{"formula": "Rh2CoAl4", "sg": "P4/mmm", "xc": "r2SCAN", "energy of formation [eV/atom]": -0.80}